Calculated properties

baddeleyite-type hafnium(IV) oxide, hafnium-site molybdenum, spin state with total moment 0 μB for defect charge +2 and 1 μB for defect charge +1 by HSE06 (remark: such values missed their lab check) -> luminescence band width at 0 K for capture of an electron by the defect with charge +2 0.55 eV
4H-SiC (P63mc), O on C's site next to a vacancy of Si, on the hexagonal site of C and the quasi-cubic site of Si, net spin 1 μB at charge +1 and 2 μB at charge 0 by DD-r2SCAN (remark: may be a broken-symmetry spin state; such values missed their lab check) -> luminescence band width at 0 K for capture of an electron by the defect with charge +1 0.34 eV, spectral width of the emission at T = 0 K (h⁺ capture, initial q = 0) 0.35 eV